Within LAK on r2SCAN geometries, P-4m2 Si₃Ge with 2.5×10²⁰ Bi atoms/cm³ occupying 0.694% of the Si positions (ordered alloy, periodic array of neutral dopants, site beside 2 Si and 2 Ge, at the undoped r2SCAN lattice, site symmetry mm2, no spin-orbit coupling) (remark: not checked against measurements; another form is close in energy, and other methods may prefer it; the sampled k-points may miss some valleys) is found to have a Fermi level above the conduction band edge (undoped host with as many electrons in jellium) of 0.225 eV.

The reaction HfCp(NMe2)3 → C11H22HfN3* + H* (by C-H scission; HfCp(NMe2)3 = (cyclopentadienyl)tris(dimethylamido)hafnium) at a full inhibitor layer of trichloro(propyl)silane (bound by Si(nPr)Cl3 → SiC3H7Cl2* + Cl*; 2.0 per nm²), less one molecule per cell, on bare Cu(111) (1.48 nm² cell) was studied in optB88-vdW//r2SCAN+rVV10 (remark: not checked against measurements; the inhibitors move aside, over an unknown barrier), where its reaction energy (from the separated reactants to the adsorbed products) equals -1.11 eV.